Simulation summary

amorphous SiO₂ containing one OH for every six silicon atoms (simulated as Si₃₆O₇₅H₆), reaction Si-OH + HF → Si-F + H2O of one molecule with one Si-OH bond, at one 1.61 Å bond picked as typical, with the attacked Si bonded to 4 O, and the leaving O to 1 H and 1 Si at an angle of 124° to the bond, at the transition state by r²SCAN+rVV10 (remark: the glass is a bond-switching model; the highest of 2 saddles) => Bader charge on the attacked Si atom 3.27 e, leaving O Bader charge -1.41 e, QTAIM charge of the molecule's F atom -0.81 e, Bader charge q(H) of the transferred atom 0.69 e